Calculated properties

Q: What does rev-vdW-DF2 give for a single Mn adatom on 3%-biaxially-tensile-strained graphene (remark: the same calculation in r2SCAN+rVV10 missed its lab check on metal adatoms; a closer site of lower spin may have been missed)?
A: The adatom adsorption energy, E_ads = E(slab+atom) − E(slab) − E(atom) is -0.394 eV.

Task: estimate the HSE06 on r2SCAN geometries result for an O atom (bonded to 4 In; 3.70 Å from the defect) at interstitial H (charge -1; as a hydroxyl; nearest metals In at 2.7 Å, Zn at 2.7 Å, Ga at 2.8 Å, Zn at 2.8 Å and Zn at 3.3 Å) in amorphous multicomponent oxide with In, Ga and Zn cations in a mole ratio of 5:1:6 (remark: such values missed their lab check; a learned potential made the glass; it may ionize in a larger cell; metals trap two of the electrons, and in HSE06 such forms are almost never as stable as charge +1).
Answer: oxygen-17 quadrupolar coupling C_Q -2.74 MHz